{"compound": "Eu2H8Th", "space_group": "Immm", "method": "r2SCAN", "largest spin moment within a sphere [μB]": 6.57}
{"compound": "AgPdPtZn", "space_group": "P4mm", "method": "r2SCAN", "electrons per atom (filled shells, Pd 4d)": 9.6, "band centre from the Fermi level (filled shells, Pd 4d) [eV]": -2.48, "electrons per atom (filled shells, Pt 5d)": 9.3, "band centre from the Fermi level (filled shells, Pt 5d) [eV]": -2.79, "electrons per atom (filled shells, Ag 4d)": 9.8, "band centre from the Fermi level (filled shells, Ag 4d) [eV]": -4.29}
{"compound": "AcNOSr", "space_group": "P4/mmm", "method": "r2SCAN", "electron density of states mass [m_e]": 0.49, "effective density of conduction states at 300 K [per cm³]": 8.6e+18, "distance to the next conduction band [eV]": 1.46, "hole mass [m_e]": 0.59, "hole density of states mass [m_e]": 1.4, "effective density of valence states at 300 K [per cm³]": 4e+19}
{"compound": "Mn5Nb4Sc", "space_group": "P4/mmm", "method": "r2SCAN", "electrons per atom (filled shells, Sc 3d)": 2.0, "band centre from the Fermi level (filled shells, Sc 3d) [eV]": -1.32, "electrons per atom (filled shells, Nb 4d)": 4.3, "band centre from the Fermi level (filled shells, Nb 4d) [eV]": -2.73, "electrons per atom (filled shells, Mn 3d)": 5.8, "band centre from the Fermi level (filled shells, Mn 3d) [eV]": -2.26}
{"compound": "Ba2CrMnO6", "space_group": "C2/m", "method": "r²SCAN+U", "effective density of valence states at 300 K [per cm³]": 2.7e+20, "distance to the next valence band of its spin [eV]": 0.04, "distance to the valence top of the other spin [eV]": 0.61}
{"compound": "C12H24Si3", "space_group": "Fdd2", "method": "r²SCAN+rVV10", "electron mass (along c) [m_e]": 1.7, "electron mass (along a) [m_e]": 9.4, "electron mass (along b) [m_e]": 19}
{"compound": "H5MnRb2", "space_group": "P4/mmm", "method": "HSE06", "calculated least direct gap [eV]": 1.67}
{"compound": "NbO4Rh", "space_group": "C2/m", "method": "r2SCAN", "energy above hull [meV/atom]": 55, "cohesive energy [eV/atom]": 5.90, "density [g/cm³]": 5.52}
{"compound": "Cu2Sc3Ti", "space_group": "P4mm", "method": "r2SCAN", "reflectance (450 nm) [%]": 42, "reflectance (550 nm) [%]": 49, "reflectance (633 nm) [%]": 56, "reflectance (650 nm) [%]": 57}
{"compound": "Al3IrSc4", "space_group": "Pmmm", "method": "r2SCAN", "unscreened plasma energy of free electrons [eV]": 2.98, "least unscreened plasma energy over polarisations [eV]": 1.96, "lowest plasmon [eV]": 14.42, "sunlight absorbed by an opaque piece [%]": 45, "daylight through a 10 nm film [%]": 19, "width of hyperbolic range [eV]": 0.00}
{"compound": "Ge3In8Sr3", "space_group": "Immm", "method": "r2SCAN", "states at the Fermi level per eV per atom of its element (Sr 4d)": 0.32, "states at the Fermi level per eV per atom of its element (In 5s)": 0.065, "states at the Fermi level per eV per atom of its element (In 5p)": 0.30, "states at the Fermi level per eV per atom of its element (Ge 4s)": 0.085, "states at the Fermi level per eV per atom of its element (Ge 4p)": 0.39}
{"compound": "WFeB2", "space_group": "Amm2", "method": "r2SCAN", "absorption of a small sphere in water (400 to 700 nm) [μm²/μm³]": 15, "absorption of a small sphere in water (700 to 1350 nm) [μm²/μm³]": 4.2}
{"compound": "Ga8Ni6Si", "space_group": "R-3", "method": "r2SCAN", "formation energy [eV/atom]": -0.43}
{"compound": "Y2SeF4", "space_group": "R-3m", "method": "r2SCAN", "mean Bader charge (Y) [e]": 2.31, "mean Bader charge (Se) [e]": -1.32, "mean Bader charge (F) [e]": -0.82}
{"compound": "Ca2IrPd3Sb4", "space_group": "P-4m2", "method": "r2SCAN", "mean Bader charge (Ca) [e]": 1.47, "mean Bader charge (Ir) [e]": -1.02, "mean Bader charge (Pd) [e]": -0.71, "mean Bader charge (Sb) [e]": 0.05}
{"compound": "Hf5Mg", "space_group": "P-62m", "method": "r2SCAN", "states at Fermi level with spin-orbit coupling [per eV per atom]": 0.67, "cohesive energy with spin-orbit coupling [eV/atom]": 5.23}